Computed values

RPBE gives the (111) surface of vacancy-ordered double perovskite Cs2SnBr6 in Fm-3m (12.5 Å film) an electron affinity (EA) of 4.4 eV.
DFT-LDA predicts that monoclinic HfZrBr8 in P2 (remark: doubtful: it includes the strain energy of another functional's geometry) has an energy relative to the composition-weighted average of ZrBr4 and HfBr4 in their P2/c forms of -0.097 meV per atom.
GGA-PBE gives the (100) face of monoclinic zirconium titanate in C2/m (slab thickness = 15.4 Å) a surface energy of 1.0 J/m2.
MEAM (force field) gives the (111) face of cubic titanium in Fm-3m (slab thickness = 19.0 Å) a surface energy of 2.0 J/m2. Experimentally, Ti (phase not stated) has a mean surface energy of 1.7 J/m² (high temperature, printed temperature unit doubtful).
PET-MAD-S 1.6 (machine-learned potential) predicts that the (11-20) face of rhombohedral SnSiGe2 in R3m (d_slab = 8.2 Å, hydrogen termination) has an E_surf with the bulk solid and H2 molecules as reference states of 0.330 J/m2.
GGA-PBEsol predicts that MnTi2O4 spinel has a lattice constant a of 8.465 Å, a density of 4.701 g/cm3, an average nearest-neighbor distance ⟨d_NN⟩ of 1.993 Å and a mean nearest-neighbour (NN) distance of manganese for a coordination number of 4 of 1.975 Å. In the lab, MnTi2O4 (Fd-3m) shows a = 8.6 Å (spinel, powder) and a density of 4.37 g/cm³ (spinel, pycnometry).
PBE+D3 predicts that the (001) surface of rock-salt CsCl in Fm-3m (3.4 Å film) has a surface energy of 0.2 J/m2.
r²SCAN gives the (010) face of orthorhombic cadmium monoantimonide in Pbca (slab thickness = 12.4 Å) a calculated E_gap of 0.7 eV. As measured, bulk CdSb (Pbca) has a band gap of 0.47 eV (298 K).